Calculated properties

* Al2GaB3N6 (P31m), (10-10) surface, 4.3 Å film: DFT (r2SCAN) mean distance to the nearest neighbour 1.575 Å, distance between the film's outermost nuclei 3.139 Å, shortest distance between two atoms 1.423 Å
* magnesium yttrium sulfide (MgY2S3) (P-3m1, No. 164), (10-10) surface, 9.8 Å slab: DFT-LDA (remark: doubtful: it includes the strain energy of another functional's geometry) surface energy 1.60 J/m2
* Ru-Cu-Ni compound RuCu3Ni5 (Imm2, No. 44): DFT (PBEsol) calculated band gap 0.00 eV
* Ba-Sr-Ca compound Ba3Sr3Ca (P6_3/m, No. 176), substitutional Na impurity at the Ca site, dopant: Na, 16.7%: HISS density of states within about 0.4 eV of the Fermi level 1.207 states/eV per atom
* Sc-Ru-Zn-Ga compound Sc4RuZnGa2 (R-3m, No. 166): PET-OMat-S (machine-learned potential) (remark: without LO-TO splitting) highest zone-center phonon 247 cm-1
* platinum tin telluride (PtSnTe) (Pca2_1, No. 29), (1 0 0) surface, 13.0 Å slab: DFT (r2SCAN) calculated band gap 0.00 eV
* cobalt iodide (CoI3) (R-3, No. 148): MACE-MPA-0 (machine-learned potential) (remark: doubtful: it includes the strain energy of another functional's geometry) formation energy -0.26 eV/atom
* Sr-Ca-Mg compound SrCa2Mg9 (R-3m, No. 166), substitutional Sc impurity at the Ca site, substitution level 1/8: TASK density of states within about 0.4 eV of the Fermi level 0.489 states/eV per atom